CeIr3B(001) in Cm / DFT (r2SCAN) (remark: on the Ir side of (001), next to Ce and Ir) / r²SCAN co-adsorption energy of adjacent N2 fragments 1.93 eV